Crystal & Symmetry & Method & Formation enthalpy [eV/atom] \\
\hline
Si₂BAs & I-42d, No. 122 & r2SCAN+rVV10 & -0.10 \\
Al27BiP26 & F-43m & B3LYP & -0.91 \\